* NiScS2 (space group P3m1): r2SCAN meta-GGA wavelength (dip in reflectance) 400 nm, reflectance (dip in reflectance) 29 %
* Ba2AuAt (space group R-3m): r²SCAN+rVV10 reflectance (450 nm) 8 %, reflectance (550 nm) 27 %, reflectance (633 nm) 27 %, reflectance (650 nm) 27 %